Calculated properties

At the GGA-PBEsol level, monoclinic Cd<sub>2</sub>TaN<sub>3</sub> (space group C2/m) (+0.8% [100] uniaxial strain) shows an energy relative to the unstrained cell of 0.485 meV/atom and a uniaxial stress, positive in tension of 1.557 GPa. At the MACE-MPA-0 (machine-learned potential) level, Ta3VCo2 (space group Fmm2) (+1.5% uniaxial strain along [001], other dimensions held) shows an energy relative to the unstrained cell of 3.577 meV/atom and a uniaxial stress, positive in tension of 4.953 GPa. According to PET-OMAD-S (machine-learned potential), monoclinic Ag<sub>2</sub>Cu<sub>3</sub>Al<sub>5</sub> (space group Cm) (-1.6% isotropic strain within the (100) plane) has an energy relative to the unstrained cell of 4.311 meV/atom and a mean in-plane stress, positive in tension of -2.885 GPa. At the r²SCAN level, orthorhombic ordered Sn<sub>0.5</sub>Ge<sub>0.5</sub> (space group Amm2) (-0.5% [100] uniaxial strain) (remark: doubtful) shows an energy relative to the unstrained cell of 0.138 meV/atom. According to PET-MAD-S 1.6 (machine-learned potential), monoclinic CuNbO<sub>3</sub> (space group C2/m) (+1.5% [001] uniaxial strain, lateral dimensions fixed) has an energy relative to the unstrained cell of 1.695 meV/atom and a uniaxial stress, positive in tension of 2.716 GPa. According to PET-OMat-S (machine-learned potential), Ba3SrGe2O6 (space group P-3m1) (+1% biaxial strain in the (10-10) plane) has an energy relative to the unstrained cell of 0.468 meV/atom and a mean in-plane stress, positive in tension of 0.707 GPa. At the SevenNet-l3i5 (machine-learned potential) level, orthorhombic Nb<sub>5</sub>Ru (space group Cmmm) ([001]–[100] shear strain: +3%) shows an energy relative to the unstrained cell of 1.076 meV/atom and a shear stress of 0.658 GPa. At the PET-OMat-S (machine-learned potential) level, trirutile CuTa<sub>2</sub>O<sub>6</sub> (-3% [110] uniaxial strain) shows an energy relative to the unstrained cell of 4.122 meV/atom and a uniaxial stress, positive in tension of -4.979 GPa. According to r²SCAN, tetragonal Cr<sub>3</sub>Rh<sub>4</sub> (space group I4/mmm) (+1.5% isotropic strain within the (001) plane) (remark: doubtful) has an energy relative to the unstrained cell of 7.539 meV/atom. At the vdW-DF3-opt1 level, nevskite (BiSe) (+0.75% [1-100] uniaxial strain) shows an energy relative to the unstrained cell of 0.111 meV/atom and a uniaxial stress, positive in tension of 0.329 GPa. According to PET-OMat-S (machine-learned potential), rhombohedral B<sub>7</sub>As<sub>3</sub>Sb<sub>4</sub> (space group R3) (ε<sub>biax</sub> = -3.6% in the (0001) plane, all other strains zero) has an energy relative to the unstrained cell of 41.50 meV/atom and a mean in-plane stress, positive in tension of -12.24 GPa. According to GFN1-xTB (tight binding), face-centered cubic Ir (ε<sub>biax</sub> = +3% in the (110) plane, all other strains zero) has an energy relative to the unstrained cell of 40.63 meV/atom and a mean in-plane stress, positive in tension of 12.59 GPa.